According to PBEsol, interstitial B solute at the symmetric tilt grain boundary of C11b MoSi2 with boundary plane (114) and tilt axis [1-10] (one solute atom per 0.81 nm²) (remark: not checked against measurements) has an energy of the solute at its most stable segregation site minus that at an interstitial site in bulk MoSi2 of -1.80 eV. According to r2SCAN, tetragonal-phase MoSi2(110) / TiN(111) (N-terminated) coincidence interface containing interstitial B (most stable interstitial site, one solute atom per 0.71 nm², matched at 4:9 surface cells, rotated by 0.1°, TiN strained by 0.9% and 0.6%) (remark: not checked against measurements; an idealized interface, with no sites tried inside the TiN) has a ΔE_seg (bulk interstitial reference in MoSi2, negative = segregation favored) of -2.98 eV. At the r2SCAN level, H incorporated interstitially at the interface of a commensurate heterostructure of tetragonal MoSi2(110) and N-terminated WC-type TaN(0001) (one solute atom per 0.71 nm², matched at 4:9 surface cells, rotated by 0.1°, TaN strained by 2.8% and 2.5%) (remark: not checked against measurements; an idealized interface, with no sites tried inside the TaN) shows an energy of the solute at its most stable segregation site minus that at an interstitial site in bulk MoSi2 of -1.92 eV.